Simulation summary

Q: What does PBEsol on HSE06 geometries give for the point defect Al(La) in A-type La2O3 (charge -1, spin 1/2, about Cs symmetry, nucleus: La with 7 O at 2.32 to 2.73 Å, 3.86 Å from the atom with the most spin, mean of 2 alike) (remark: the cell is far too small for this state)?
A: The Voronoi spin population of the atom is 0.008 electrons.

Task: estimate the r2SCAN with semicore states result for an In atom (bonded to 6 O at 2.06 to 2.33 Å) in amorphous InGaZnO4 (a-InGaZnO4) (quenched structure 8, no defects) (remark: such values missed their lab check, which had only other elements; a learned potential made the glass).
Answer: ¹¹⁵In quadrupolar coupling constant C_Q -251 MHz

Q: What does DFT-LDA give for an anatase cell of 8 TiO2 units with 1 of its titanium atoms replaced by zirconium ((001) film at -2% biaxial strain, space group P2, the ideal anatase cell's axes a ≤ b) (remark: not checked against measurements; its symmetry isn't settled; includes local shifts around the defects)?
A: The mean Ti polar displacement ⟨ua⟩ is 0.009 angstrom, the b component of the average Ti polar displacement is 0.009 angstrom, the average polar displacement of Ti along c is 0.000 angstrom and the P_ion (formal charges) is 0.5 μC cm⁻².

Q: What does HSE06-D3(BJ)//r2SCAN+rVV10 give for the reaction Hf(hfac)3* + F* → Hf vacancy + HfF(hfac)3(g) at a top Hf atom (originally bonded to 6 F) on HfF4(100) (1.52 nm² cell) (remark: not checked against measurements; a state may be metastable; crowded by its periodic images)?
A: The desorption energy of the etching product is 2.52 eV.

Task: estimate the RPBE//rev-vdW-DF2 result for CH3Cl* → CH3* + Cl* on the Si-terminated CoSi2(111) surface (remark: not checked against measurements).
Answer: reaction energy for separately adsorbed reactants and products -1.12 eV

Task: estimate the rev-vdW-DF2//r2SCAN+rVV10 result for the reaction O-[C3H9Si]* + Hf(OtBu)4 → O-Hf(OtBu)3* + [C3H9Si]OtBu (Hf(OtBu)4 = tetrakis(tert-butoxo)hafnium) at a full inhibitor layer of (dimethylamino)trimethylsilane (bound by SiMe3(NMe2) + H* → SiC3H9* + C2H7N; 2.5 per nm²) on amorphous HfO2 film surface with an areal OH density of 6.7/nm² (cell footprint 1.19 nm²) (remark: not checked against measurements; one patch of a glass that a learned potential made).
Answer: apparent activation energy relative to the separated reactants 1.38 eV, reaction energy from the separated reactants to the adsorbed products -0.11 eV and ΔEr for non-interacting reactants going to non-interacting products -0.28 eV

Q: What does ωB97X-D3(BJ) give for gaseous HfCl3(O2CH) (name: trichloro(formato)hafnium)?
A: The ZPVE is 0.751 eV, the minimum harmonic frequency ω_min is 38 1/cm and the maximum harmonic vibrational wavenumber is 3129 1/cm.

Task: estimate the ωB97M-V//ωB97X-D3(BJ) result for the gas-phase dissociation SiHCl2⁻ → SiCl2 + H⁻ (remark: not checked against measurements).
Answer: dissociation energy (T = 0 K) 3.51 eV

Q: What does PBEsol on rescaled r2SCAN geometries give for a free-standing (100) slab, 1.14 nm thick, of Rh in Fm-3m (slab of 6 atomic layers, ordered H adlayer (6.9 atoms/nm²) on the top surface, 300 K, transport along [001]) (remark: not checked against measurements)?
A: The ballistic Landauer conductance per width is 22.0 G₀/nm, the ballistic conductance per unit cross-sectional area is 1.50 ×10¹⁵ S/m², the area-normalized ballistic conductance relative to bulk is 0.627, the σ/σ_bulk (same constant τ) is 0.426 and the ballistic conductance normalized to the clean-film value in the same crystallographic direction is 0.780.

Q: What does r2SCAN meta-GGA give for Mg on Mo's site in Mo3Al in Pm-3n?
A: The relaxation volume V_rel calculated with a supercell of 216 lattice sites is 3.3 Å^3, the shortest defect–Mo distance is 2.56 angstrom and the Bader charge on the Mg point-defect atom is 1.57 e.

Task: estimate the r2SCAN-D4//ωB97X-D3(BJ) result for the gas-phase dissociative ionization e⁻ + InCl2(StBu) → InCl(StBu) + Cl⁺ + 2 e⁻ (remark: not checked against measurements).
Answer: thermochemical threshold at 0 K 16.78 eV

Task: estimate the optB88-vdW//r2SCAN+rVV10 result for tricarbonyl(trimethylenemethane)ruthenium adsorbed on native-oxide model for ruthenium consisting of a disordered RuO2 layer on Ru(0001) with 3.8 OH per square nanometre (cell footprint 1.57 nm²) (remark: not checked against measurements; includes a change of the surface's moments; its electronic state is in doubt; one patch of a glass that a learned potential made; the adsorbed molecule has a nearly broken bond).
Answer: energy change on adsorption of the intact molecule (negative if bound) -0.79 eV